Calculated properties

## free-standing rutile (P42/mnm) TiO2(110) slab with 4 cation layers, 2×1 cell, with 1 NH3 taken up on each face per 38 Å² cell
PBEsol on r2SCAN+rVV10 geometries results
remark: not checked against measurements; sensitive to the arrangement of H
magnitude of the vacuum-level step across the film: 0.00 eV

## Ru(0001) surface step *Ru(acac)2 → *Ru(CH3C(O)CHC(CH2)O)(acac) + *H, acac: acetylacetonate
harmonic transition-state theory on optB88-vdW//rev-vdW-DF2 results
remark: the same calculation in rev-vdW-DF2 missed its lab check on barriers
200 °C forward rate constant, log10(k/s⁻¹): 11.0
300 °C forward rate constant, log10(k/s⁻¹): 11.3
400 °C forward rate constant, log10(k/s⁻¹): 11.6
base-10 logarithm of the per-site reverse rate constant in s⁻¹ at 300 °C and unit coverages: 4.7

## gas-phase oxidative addition Ru(dmbd)(CO)2 + SiH2Cl2 → RuH(SiHCl2)(dmbd)(CO)2, dmbd: 2,3-dimethylbutadiene
r2SCAN-D4//ωB97X-D3(BJ) results
remark: the same calculation in ωB97M-V missed its lab check on transition metals' reaction enthalpies; the bond is only partly broken in the product
ΔH of reaction at 298 K: -123.8 kJ mol⁻¹

## aqueous oxidation of the Si-H bond of Si(OSiH3)3-H (a cluster model of silicon's native oxide) by H2O2 with HF, 3 further explicit waters, etchant at 1 mol/L, its parts already together, multistep oxidation
ωB97M-V/SMD//B3LYP-D4 results
remark: this method missed its lab check
in vacuo electronic energy contribution to the free energy of activation at 25 °C: 55.1 kJ mol⁻¹
continuum solvation contribution to the Gibbs energy of activation at 25 °C: 17.3 kJ mol⁻¹
ΔZPE‡ at 25 °C: -3.0 kJ mol⁻¹
thermal enthalpy contribution to the Gibbs free energy of activation at 25 °C: -3.4 kJ mol⁻¹
entropic component of the activation free energy (−TΔS, 25 °C): 63.6 kJ mol⁻¹

## a-HfO2 with a surface OH coverage of 6.7 per nm², reaction tBuCOOH → O2CtBu* + H* (by O-H scission; tBuCOOH = pivalic acid), 1.19 nm² cell
HSE06-D3(BJ)//r2SCAN+rVV10 results
remark: r2SCAN+rVV10 missed its lab check on barriers; a lower path may exist; an unconfirmed saddle; one patch of a glass that a learned potential made; other bonds change too
activation barrier from the adsorbed state: 0.16 eV
TS energy relative to separated reactants: -1.46 eV

## gaseous MoCp2(NH2), name: amidobis(cyclopentadienyl)molybdenum
ωB97M-V//ωB97X-D3(BJ) results
Mo 4d contribution to the orbital from which the electron is removed in vertical ionisation: 60 %
N 2p contribution to the orbital from which the electron is removed in vertical ionisation: 21 %
C 2p contribution to the orbital from which the electron is removed in vertical ionisation: 17 %
hole-orbital RMS radius (vertical ionisation): 1.7 Å

## aluminum (Al) in Fm-3m, cubic, suspended (110)-oriented film, 0.42 nm in thickness,, 3 atomic layers, 300 K, current along [001]
r2SCAN meta-GGA results
remark: not checked against measurements
ballistic conductance per unit width at E − E_F = -0.2 eV: 6.64 G₀/nm
ballistic conductance per unit width at E − E_F = -0.1 eV: 6.71 G₀/nm
ballistic conductance per unit width at E − E_F = +0.1 eV: 6.78 G₀/nm
ballistic conductance per unit width at E − E_F = +0.2 eV: 6.84 G₀/nm

## CH4 on am-Al2O3 with a surface OH concentration of 7.2×10¹⁴ cm⁻², coverage 0.90 per nm², intact
RPA+rSE@PBEsol//r2SCAN+rVV10 results
remark: not checked against measurements; one small patch, and a learned potential made the glass; the surface is metastable, as it has a lower form
adsorption energy (negative if bound): -0.19 eV

## zirconium diboride (ZrB2) in P6/mmm, hexagonal, AlB2-type structure, in shear on (11-20) along [0001], other stresses relaxed
r2SCAN meta-GGA results
remark: past the first instability in r2SCAN
relative volume change at 24.5% shear strain: 5.9 %
relative volume change at 28% shear strain: 7.6 %
relative volume change at 31.5% shear strain: 9.6 %
relative volume change at 35% shear strain: 11.6 %

## an O vacancy with added H near the interface of SiO2 on the polar faces of GaN, 0.7 Å into the amorphous SiO2 from interface 1, the Ga face, (0001), of GaN against SiO2
HSE06 hybrid DFT results
remark: one site in one model; a metastable level; includes a wider rearrangement of the stack; this method missed its lab check
thermodynamic charge transition level ε(0/-1) referenced to the GaN valence band maximum: 2.39 eV

## the reaction IrH(PF3)4* + H* → Ir(PF3)4* + H2* on Al/Ir-terminated IrAl(110)
harmonic transition-state theory on RPBE//rev-vdW-DF2 results
remark: only an estimate, as no saddle converged
log10 of the forward rate coefficient in s⁻¹ per surface site at 200 °C, for unit coverages of the reactants: -17.0
log10 of the forward rate coefficient in s⁻¹ per surface site at 300 °C, for unit coverages of the reactants: -12.0
log10 of the forward rate coefficient in s⁻¹ per surface site at 400 °C, for unit coverages of the reactants: -8.6
base-10 logarithm of the per-site reverse rate constant in s⁻¹ at 300 °C and unit coverages: -2.9

## Ba-substituted Pbca ZrO2 (antipolar orthorhombic), Ba/(all cations) = 3.12%, compensating O vacancy site fraction = 1.56%, clamped to the polar phase's (111) plane at +2% biaxial strain, in its own lowest orientation, one quasi-random Zr31BaO63 cell
DFT (PBEsol) results
remark: not checked against measurements
ΔE relative to the polar Pca2_1 film: -0.2 meV per formula unit

## amorphous oxide with a metal composition of In:Ga:Zn = 2:1:1, Zn atom (neighbours O at 1.94, 2.04 and 2.06 Å; H at 1.65 Å; nearest metal Zn at 2.82 Å; 1.65 Å from the defect) at an O vacancy holding one H (charge +1; as H on metal; the missing O was bonded to 2 In and 2 Zn; nearest metals Zn at 1.8 Å, Zn at 2.0 Å, In at 2.3 Å, In at 2.6 Å and Ga at 3.4 Å)
HSE06 ΔSCF on r2SCAN geometries results
remark: not checked against measurements; a learned potential made the glass; without the cell's charged background, about 0.2 eV higher per unit of positive charge
Zn 2p core-level binding energy shift relative to the Zn average in the defect-free film: 0.85 eV

## CdTe in F-43m, 90° Shockley partial, Burgers vector 1/6⟨112⟩, line along ⟨110⟩, glide plane (111), core structure: glide set, unreconstructed, dipole array with cores 22 Å apart
r2SCAN meta-GGA results
remark: not checked against measurements; the cell has little or no gap, so it may not be converged
shortest Cd–Te bond in the Cd dislocation core: 2.72 Å
length of the most extended cadmium–tellurium bond at the cadmium core: 2.98 Å

## [Cu(C10H12N2O8)]2− in water, distorted octahedral, doublet, ligand bound by 2 amine N and 4 carboxyl O; ligand, in any protonation state: ethylenediaminetetraacetate
B3LYP-D4/C-PCM with no outer waters results
highest harmonic vibrational frequency: 3115 cm^-1

## otherwise uncovered silicon (001) surface with 2×1 periodicity, reaction SiH2CH3* → SiH(CH3)* + H* (decomposition of an adsorbed fragment; the group's H moves to a surface Si atom that is bonded to its site, and its Si atom bonds to a surface Si atom that is bonded to its site) at neighbouring atoms of two dimers in one row (Si-SiH2CH3 and Si-H), 2.36 nm² cell
transition-state theory on rev-vdW-DF2//r2SCAN+rVV10 results
remark: r2SCAN+rVV10 missed its lab check on barriers; a bare dimer is flat rather than buckled in some state
log10 of the rate constant in s⁻¹ at 400 °C: 9.5
log10 of the rate constant in s⁻¹ at 600 °C: 10.1
log10 of the rate constant in s⁻¹ at 800 °C: 10.5
log10 of the rate constant in s⁻¹ at 1000 °C: 10.7

## rutile TiO2 with 1 Zr for Ti in 8 formula units, (101) film clamped to the lattice of MoO2, space group P1, the ideal rutile cell's axes
DFT-LDA results
remark: the same calculation in r2SCAN+rVV10 missed its lab check; for one orientation of the dopants; the cell is polar, so this may be a frozen ferroelectric's response; r2SCAN+rVV10 missed a lab check of how strain shifts anatase's soft mode; undoped rutile TiO2 comes out much too soft
soft TO mode frequency for E ∥ a: 46 cm^-1
soft-mode frequency (E ∥ b): 46 cm^-1
polar soft-mode frequency ω_SM along c: 99 cm^-1
soft-mode dielectric strength normalised to the sum over all polar phonons (E ∥ a): 0.29
b-axis soft-mode contribution normalized to the b-axis ionic dielectric constant: 0.24
fraction of the c-axis ionic permittivity due to the soft mode: 0.31

## SiH2Cl/C54-TiSi2(111) (Si termination, Ti precoverage 17.6 nm⁻²), 1.36 nm² cell
rev-vdW-DF2 results
remark: the program warned about an electronic state; an adsorbed state may be short-lived
total net Bader charge summed over the adsorbate atoms: -1.49 e
change in surface work function after adsorption: 0.28 eV
harmonic ν_max of the adsorbate: 1724 cm^-1

## gas-phase dissociation GeH2Br⁺ → GeH2⁺ (as loosely held pieces) + Br
ωB97M-V//ωB97X-D3(BJ) results
remark: not checked against measurements
dissociation energy (T = 0 K): 3.23 eV

## silver (Ag) in Fm-3m, cubic, substitutional In-Pd pair (both on Ag sites), 108-site supercell, 2.79 Å apart, on lattice sites 2.90 Å apart, sharing 4 host neighbours
r2SCAN meta-GGA results
remark: this method missed its lab check on indium's pairs in Cu and Ag
binding energy E_b (positive values indicate an attractive interaction): 0.110 eV

## ordered Hf0.5Zr0.5O2 in Pc, monoclinic, complex formed by the oxygen self-interstitial and the oxygen self-interstitial, polar orthorhombic phase, Hf and Zr in alternate (001) planes, charge +1, spin 1/2, about C1 symmetry, nucleus: Hf with 8 O at 2.05 to 2.36 Å, 2.19 Å from the atom with the most spin
DD-PBE0 on HSE06 geometries results
remark: this charge is never the stable one; the isotropic part lacks core polarization
isotropic component of the ¹⁷⁷Hf hyperfine tensor: -8.72 MHz
¹⁷⁷Hf dipolar HFC A_dip (A∥ = A_iso + 2A_dip): -0.33 MHz

## amorphous InGaZnO4, O atom (bonded to 3 In and 1 Zn; 2.89 Å from the defect) at interstitial H (charge +1; as a hydroxyl; nearest metals Zn at 2.3 Å, In at 2.5 Å, In at 2.6 Å, Ga at 2.8 Å and Zn at 3.0 Å)
LAK on r2SCAN geometries results
remark: such values missed their lab check; a learned potential made the glass
nuclear quadrupole coupling constant C_Q of ¹⁷O: -1.72 MHz

## wurtzite AlN in P63mc, vacancy of Al, charge -1, spin 1, about Cs symmetry, nucleus: N with 3 Al at 1.79 to 1.82 Å, 3.37 Å from the atom with the most spin, mean of 2 alike
HSE06 hybrid DFT results
isotropic part of the nitrogen-14 hyperfine tensor: 4.36 MHz
¹⁴N dipolar HFCC A_dip (A∥ = A_iso + 2A_dip): 2.53 MHz
spin density integrated over the atom's Voronoi cell: 0.105 electrons
spin-up minus spin-down s occupation in the atom's PAW sphere: 0.004 electrons
local p-channel spin population (PAW-sphere projection): 0.073 electrons

## Mg/Ta co-substituted wurtzite AlN with cation-site fractions of 16.7% Mg and 8.33% Ta, (0001) film at -1% biaxial strain, one quasi-random Al36Mg8Ta4N48 cell, uniform polarization reversal through the layered hexagonal structure
r2SCAN+rVV10 results
remark: this method missed its lab check; real films switch at far lower fields
forward intrinsic coercive field (maximum-slope estimate from the switching path): 35.1 MV/cm
intrinsic switching field from the maximum slope of the energy path, backward: 33.6 MV/cm

## substitutional chlorine impurity (Cl_O) in an amorphous oxide of Ga and Zn in the atomic ratio 2:1, at an O site originally bonded to Ga at 1.82 Å, Ga at 1.84 Å, Zn at 1.95 Å
HSE06 (relaxed in HSE06) results
remark: a learned potential made the glass; not checked against measurements; one site in one model; includes a lasting rearrangement of the glass
O vacancy filling energy relative to ½Cl2 (q = 0 empty, q = +1 filled, E_F at the CBM, negative if exothermic): -0.74 eV
O vacancy filling energy relative to ½Cl2 (q = +2 empty, q = +1 filled, E_F at the CBM, negative if exothermic): -1.94 eV

## gaseous tetrakis(ethylmethylamido)titanium (Ti(NEtMe)4), C atom (bonded to 2 H, N and C; one of 4 alike), isolated molecule
HSE06 ΔSCF on r2SCAN+rVV10 geometries results
binding energy E_b of the carbon 1s level with respect to the vacuum level on a scale anchored to one measured peak: 290.80 eV
C 1s CLS relative to C coordinated to 4 H in an isolated CH4 molecule: -0.04 eV

## clean Si(001)-(2×1) surface with Sb as the topmost atomic layer, reaction Si (adatom) + Sb (top layer) → Si (top layer) + Sb (adatom) (an adatom's exchange into the top layer), 2.36 nm² cell
transition-state theory on RPBE//r2SCAN+rVV10 results
remark: not checked against measurements
log10 of the rate constant in s⁻¹ at 400 °C: 8.4
log10 of the rate constant in s⁻¹ at 600 °C: 9.4
log10 of the rate constant in s⁻¹ at 800 °C: 10.0
log10 of the rate constant in s⁻¹ at 1000 °C: 10.4

## gas-phase reaction Hf(tBu)Cl3 → HfCl3 + tBu
a collision-limit estimate on r2SCAN-D4//PBE0-D3(BJ) results
remark: not checked against measurements
maximum possible log10 k∞ at 200 °C, k∞ in s⁻¹: -8.3
maximum possible log10 k∞ at 300 °C, k∞ in s⁻¹: -3.5
maximum possible log10 k∞ at 400 °C, k∞ in s⁻¹: -0.1

## amorphous Ga-Zn mixed oxide with a molar Ga-to-Zn ratio of 1:1, Zn atom (neighbours O at 1.93, 1.98, 1.99, 2.30 and 2.37 Å; H at 1.68 Å; nearest metal Zn at 3.00 Å; 1.68 Å from the defect) at interstitial H (charge 0; as H on metal; nearest metals Zn at 1.7 Å, Zn at 2.4 Å, Ga at 2.6 Å, Zn at 2.9 Å and Ga at 3.0 Å)
HSE06 on r2SCAN geometries results
remark: a learned potential made the glass; this form is never the stable one in HSE06
s-like net spin within the atom's PAW radius: -0.009 electrons
l = 1 projected spin population in the atom's PAW augmentation sphere: 0.012 electrons
d-orbital spin population in the atom's PAW sphere: 0.091 electrons

## gaseous SiBr2I2, name: dibromodiiodosilane
ωB97M-V//ωB97X-D3(BJ) results
remark: not checked against measurements
adiabatic ionization potential with rearrangement of the cation: 9.34 eV
vertical first electron affinity: 0.50 eV
adiabatic electron affinity: 1.64 eV
first VDE of the corresponding monoanion: 2.79 eV

## elementary step *AlH2(N(CH3)2) → *AlH2 + *N(CH3)2 on the Al termination of Al3Ti(110)
harmonic transition-state theory on optB88-vdW//rev-vdW-DF2 results
remark: the same calculation in rev-vdW-DF2 missed its lab check on barriers
200 °C forward rate constant, log10(k/s⁻¹): 4.2
300 °C forward rate constant, log10(k/s⁻¹): 5.8
400 °C forward rate constant, log10(k/s⁻¹): 6.9
base-10 logarithm of the per-site reverse rate constant in s⁻¹ at 300 °C and unit coverages: 8.1
log10 of the reaction probability per gas-surface collision at 300 °C: 0.0

## O-site N dopant in amorphous InGaZnO (In/Ga/Zn = 2/2/1), at an O site originally bonded to Ga at 1.86 Å, In at 2.09 Å, In at 2.23 Å, Fermi level at the conduction band minimum, against ½N2 and ½O2
HSE06 (relaxed in HSE06) results
remark: a learned potential made the glass; not checked against measurements, and a related check on crystals missed; one site in one model
E^f (q = 0): 4.49 eV
E^f (q = -1): 3.69 eV